Simulation summary

Sn₄O₅ in I4/m; DFT-PBEsol; formation energy -1.05 eV per atom
CaSiO3 in P212121; DFT-r2SCAN; formation energy -3.20 eV per atom [experiment: CaSiO3 (β (wollastonite), P-1): formation enthalpy = -378.6 kcal/mol, or -3.284 eV/atom (298 K)]
3R-LaCuO₂; DFT-r2SCAN; mean lattice thermal conductivity at 300 K 14.70 W/(m K); lattice thermal conductivity across the c axis at 300 K 12.39 W/(m K); lattice thermal conductivity along the c axis at 300 K 19.33 W/(m K); mean lattice thermal conductivity at 300 K with a single isotope of each element 14.76 W/(m K)
SrLaAuSTe₂ in Cmcm, under biaxial strain of +1.6% in the (001) plane; DFT-r2SCAN; longest distance from Au to its first shell of neighbours 2.770 Å; strain normal to the (001) plane -0.952 %
GaBr2I in P63/mmc, -0.5% biaxial strain in the (11-20) plane; DFT-r2SCAN; computed smallest direct gap 1.454 eV
MnNi5 in Cmmm; DFT-HSE06; density of states within about 0.2 eV of the Fermi level 0.291 states/eV per atom; spin polarisation near the Fermi level -24.82 %; shear modulus (Hill average) 71.42 GPa; Young's modulus (Hill average) 182.9 GPa; largest spin moment on one atom 4.001 μB; Poisson's ratio (Hill average) 0.280
Ca₃S₂Se in Immm; r²SCAN0; computed smallest direct gap 4.763 eV
PtCuPS₂ in Cmc2₁; PET-MAD-S 1.6 (machine-learned potential); volume 16.7 Å³ per atom
Zn₂Cd₂STe₃ in C2; DFT-PBEsol; formation energy -0.45 eV per atom
Mn₂AlGe in I4mm, [110] axis strained uniaxially by -1%; DFT-PBEsol (remark: doubtful: the average over energy may be far from the value at the Fermi level itself, and can even change the other way); density of states within about 0.2 eV of the Fermi level 0.625 states/eV per atom
Zr₂CoNi in P2₁/m, pressure: 8 GPa; DFT-HSE06; computed band gap 0.00 eV
Ca2Au3Si in R-3m; DFT (LDA); formation energy -0.67 eV per atom
CsNa₂Sb in Fm3̄m; AM05 (remark: without LO-TO splitting); highest zone-center phonon frequency 127 cm⁻¹
InAl₃As₂Sb₂ in R3m; DFT-PBEsol; mean electron effective mass 0.05 electron masses
V₄TeSe in Imma; DFT (LDA); formation energy -0.31 eV per atom
AuGeSb in P2₁3; BEEF-vdW (remark: doubtful); density of states within about 0.4 eV of the Fermi level 0.464 states/eV per atom
AlB3Sb2As2 in Cm; DFT-r2SCAN (remark: without LO-TO splitting); highest zone-center phonon frequency 613 cm⁻¹
SrAu₃ in R3̄m, at the lattice parameters of SrZn₃; DFT-r2SCAN; density of states within about 0.2 eV of the Fermi level 0.223 states/eV per atom; mean Fermi velocity 8.151 10⁵ m/s; Drude plasma energy (mean over directions) 4.433 eV; Drude plasma energy (in the basal plane) 5.067 eV; Drude plasma energy (along c) 2.754 eV; resistivity times mean free path, ρλ (mean over directions) 23.16 10⁻¹⁶ Ω m²
Mn₂OsC₆As₆ in P3̄1m; DFT-HSE06; largest spin moment on one atom 4.552 μB
Zn₄SSe₃ in Cm; PBE0; computed band gap 3.18 eV
Ge₇C in Amm2; DFT (LDA); lowest optical phonon at the zone centre (negative if imaginary) 57.12 cm⁻¹
Zr₃Pt in Pm3̄n; DFT-r2SCAN; computed band gap 0.00 eV
W₄Rh in R3̄m, at the lattice parameters of Nb₄Rh; DFT-PBEsol (remark: doubtful); Drude plasma energy (along c) 5.373 eV
Sn₃PbS₂Se₂ in C2/m; MACE-MPA-0 (machine-learned potential); bulk modulus 49 GPa
C₅Si₃ in Pm; DFT-r2SCAN; density 3.252 g/cm³; mean distance to the nearest neighbour 1.734 Å; lattice constant a 4.855 Å; lattice constant b 2.952 Å; lattice constant c 5.140 Å; β of the conventional cell 90.09 °
2H-tungsten ditelluride, under biaxial strain of +2.4% in the (0001) plane; rVV10; volume 27.6 Å³ per atom
Ag₆In in C2/m; rev-vdW-DF2; density of states within about 0.2 eV of the Fermi level 0.279 states/eV per atom
ZrPdCuSn in F4̄3m; DFT-r2SCAN (remark: without LO-TO splitting); highest zone-center phonon frequency 168 cm⁻¹
CsYO2 in P63/mmc; DFT-PBEsol; formation energy -2.74 eV per atom
PbSnSSe in R3m, (0001) biaxial strain, ε∥ = +2.4%, ε⊥ = 0; SOGGA; energy relative to the unstrained cell 11.19 meV/atom; mean in-plane stress, positive in tension 2.828 GPa
Ca2AgCd in Fm-3m; SevenNet-0 (machine-learned potential); shear modulus (Hill average) 13.65 GPa; Young's modulus (Hill average) 36.08 GPa; elastic constant C11 49.64 GPa; elastic constant C12 25.75 GPa; elastic constant C44 14.92 GPa; Poisson's ratio (Hill average) 0.322
Sc₂RuZn₂ in I4/mmm; LDA (VWN) (remark: doubtful); density of states within about 0.2 eV of the Fermi level 0.325 states/eV per atom